Calculations on RbAgS₃ (C2/c) with r2SCAN+rVV10 yield a field gradient Vzz (Rb) of 3.30 ×10²¹ V/m², a field gradient's asymmetry (Rb) of 0.14, a quadrupole coupling size (Rb) of 10.7 MHz, a highest NQR line (Rb) of 5.35 MHz, a field gradient Vzz (Ag) of -21.0 ×10²¹ V/m² and a field gradient's asymmetry (Ag) of 0.01. Calculations on Na₂Pb₃Te₄ (C2/m) with r2SCAN+SOC yield a valence spin splitting of 0.00 meV, a valence spin splitting coefficient α of 0.00 eV Å, a conduction spin splitting of 0.00 meV and a conduction spin splitting coefficient α of 0.00 eV Å. With r²SCAN, we obtain for Ba2Ir2Zn (Immm) a volume of 25 Å³ per atom. With r2SCAN shifted to the HSE06 gap, we obtain for Sn(AsO₄)F (Pnma) an onset of direct absorption at 1 per μm of 4.97 eV, a calculated onset above band gap of 0.81 eV, an onset of direct absorption at 10 per μm of 5.69 eV, a direct absorption at 589 nm of 0.00 per μm and an efficiency of an ideal solar cell 0.5 μm thick by direct absorption of 0.0 %. With r²SCAN, we obtain for Pd₆Pt₂Sb (Immm) an electrons per atom (filled shells, Pd 4d) of 9.3, a band centre from the Fermi level (filled shells, Pd 4d) of -2.66 eV, an electrons per atom (filled shells, Pt 5d) of 9.0, a band centre from the Fermi level (filled shells, Pt 5d) of -2.96 eV, an electrons per atom (filled shells, Sb 5s) of 1.5 and a band centre from the Fermi level (filled shells, Sb 5s) of -10.27 eV. Calculations on LaSn₅ (Immm) with r²SCAN yield a shear modulus of 26.5 GPa, a Young's modulus of 68.7 GPa, a Poisson ratio of 0.29, a density of 7.14 g/cm³, a hydrostatic bulk modulus of 55.0 GPa and a universal anisotropy index of 0.96. With r²SCAN, we obtain for NbMnAl2 (P4/mmm) a colour CIELAB (L*) of 78, a colour CIELAB (a*) of 1, a colour CIELAB (b*) of 0.00 and a colour CIELAB (C*) of 1. With r²SCAN, we obtain for Au6GaSn2 (C2/m) a plasma frequency of 5.63 eV, a rms Fermi velocity of 9.47 ×10⁵ m/s, a resistivity times mean free path of 15.2 ×10⁻¹⁶ Ω m², a lowest plasma frequency of 4.82 eV, a highest plasma frequency of 6.02 eV and a resistivity times mean free path along best axis of 13.2 ×10⁻¹⁶ Ω m².